Calculated properties

According to DFT-r2SCAN, GaSiO3 (P-31m) has a bulk modulus of 159 GPa.
According to DFT-r2SCAN, LaNiGa (P21/c) has a bulk modulus of 65 GPa.
According to r2SCAN+U, AgMnAs2O7 (P21/c) has a bulk modulus of 73 GPa.
At the DFT-r2SCAN level, Sr2FePdO6 (R-3) shows a bulk modulus of 164 GPa.
According to r2SCAN+U, Li4Ni3Sn3Nb2O16 (Cm) has a bulk modulus of 135 GPa.
At the DFT-r2SCAN level, MnRu3Si8 (P4/mmm) shows a bulk modulus of 188 GPa.
At the DFT-r2SCAN level, BaIn2 (Imma) shows a bulk modulus of 35 GPa.
At the r2SCAN+U level, ScV2O6 (Cm) shows a bulk modulus of 47 GPa.